wurtzite LaN / MVS / calculated band gap 1.77 eV